{"formula": "monoclinic La4SiGeBr4", "sg": "P2/m, No. 10", "xc": "HSE12", "theoretical band-gap energy [eV]": 0.79}
{"formula": "Sr3Au9Ag2", "sg": "C2/m", "case": "neutral Ag-on-Au antisite (8-fold site), 28-atom cell, from the pure elements", "xc": "DFT (PBEsol)", "formation energy E_f [eV]": 0.27}
{"formula": "orthorhombic WSi2C3", "sg": "Imm2, No. 44", "case": "(010) surface, 19.1-Å-thick slab", "xc": "r2SCAN+SOC", "remark": "doubtful: it includes the strain energy of another functional's geometry", "surface energy σ [J/m²]": 1.44}
{"formula": "YRh5SnP2", "sg": "P4/mmm", "case": "Si substituting for Sn, 1 in 4", "xc": "DFT (PBEsol)", "electronic DOS in a window of about ±0.4 eV centered on the Fermi energy [states/eV per atom]": 0.426}
{"formula": "trigonal ZrNi8Zn3", "sg": "P3m1, No. 156", "xc": "HSE06 hybrid DFT", "electronic DOS in a window of about ±0.4 eV centered on the Fermi energy [states/eV per atom]": 0.550}
{"formula": "triclinic YRuAl11", "sg": "P-1, No. 2", "case": "neutral Al vacancy (next to 9 Al, 1 Ru and 2 Y), 26-atom simulation cell", "xc": "r2SCAN+SOC", "electronic DOS in a window of about ±0.4 eV centered on the Fermi energy [states/eV per atom]": 0.369}
{"formula": "hexagonal Ba5Al5Sn", "sg": "P-6m2, No. 187", "case": "Ga atom occupying an Al lattice site (4-fold site), substituted fraction x = 1/20", "xc": "MACE-MPA-0 (machine-learned potential)", "energy of substitution [eV]": -0.27}
{"formula": "trigonal RbGeVCl6", "sg": "P312, No. 149", "case": "neutral native Ge interstitial, 27-atom simulation cell", "xc": "r2SCAN meta-GGA", "total spin moment per cell [μB]": 8, "maximum site-projected spin moment [μB]": 2.388}